When Ga₄Zn₂La₃ (space group C2/m) is calculated with r2SCAN, the colour CIELAB (L*) is 74, the colour CIELAB (a*) is 0.00, the colour CIELAB (b*) is -1 and the colour CIELAB (C*) is 1.
When Zn₂Pt₅Mg (space group I4/mmm) is calculated with r2SCAN, the plasma frequency is 3.51 eV, the rms Fermi velocity is 3.91 ×10⁵ m/s, the resistivity times mean free path is 18.9 ×10⁻¹⁶ Ω m², the lowest plasma frequency is 3.13 eV, the highest plasma frequency is 3.69 eV and the resistivity times mean free path along best axis is 16.3 ×10⁻¹⁶ Ω m².